Computed values

Formula  Symmetry  Method  Result  experiment
orthorhombic AuTe2Cl  No. 63  r2SCAN+D4  density 7.40 g/cm³; energy above competing phases 43 meV/atom  -
Cs4HfTe4  P-43m  PBE  density 4.28 g/cm³; cohesive energy 3.14 eV/atom  -
cubic Na3AuO  No. 221  r2SCAN  density 5.03 g/cm³; energy above competing phases 30 meV/atom  -
trigonal Cs2Al2Sb2O7  No. 164  r2SCAN  density 4.41 g/cm³; energy above competing phases -47 meV/atom; cohesive energy 4.90 eV/atom  -
orthorhombic SrPtO3  No. 63  r2SCAN  density 8.82 g/cm³; energy above competing phases -11 meV/atom; cohesive energy 4.92 eV/atom  -
hexagonal NdMnIr3B  No. 191  r2SCAN  density 13.94 g/cm³; energy above competing phases 22 meV/atom; states at Fermi level 0.40 per eV per atom  -
rhombohedral Ca3Co2Ni7  No. 166  r2SCAN  density 6.22 g/cm³; energy above competing phases 32 meV/atom; cohesive energy 4.09 eV/atom; states at Fermi level 0.52 per eV per atom  -
monoclinic lithium metaborate dihydrate  No. 4  r2SCAN+rVV10  density 1.84 g/cm³; energy above competing phases 10 meV/atom; cohesive energy 4.55 eV/atom  LiB(OH)4 (Pbca): density 1.8 g/cm³ (298 K)